When a Ga atom (with a share of the trapped electrons; neighbours O at 1.85, 1.96 and 2.06 Å; nearest metal Zn at 2.41 Å; 1.71 Å from the defect) at an O vacancy (charge 0; the missing O was bonded to 2 Ga and 1 Zn; nearest metals Ga at 1.7 Å, Ga at 1.8 Å, Zn at 1.9 Å, Zn at 2.9 Å and Zn at 3.6 Å) in InGaZnO$_4$ in a low-density amorphous state at 5.24 g/cm³ is calculated with r²SCAN (remark: a learned potential made the glass), the gain of s electrons in the atom's sphere (relative to the same atom without the defect) is 0.17.